[LDA] PbSnSSe (Amm2), -3% uniaxial strain along [100] (remark: doubtful): hole mass (harmonic mean over directions) = 0.148 m_e
[PBEsol] trigonal LiGaS2 (lithium gallium sulfide) (#164), under biaxial strain of -1.5% in the (0001) plane: energy relative to the unstrained cell = 4.587 meV/atom, mean in-plane stress, positive in tension = -3.008 GPa